DFT results

beta-LiAl (Fd-3m) by DFT (PBEsol) => lattice constant a 6.321 Å; vs experiment: a = 6.37 Å (δ, cubic)
Tl6SI4 (P4/mnc) by HSE06 hybrid DFT => calculated band gap 2.37 eV; vs experiment: band gap 2.04 eV (direct)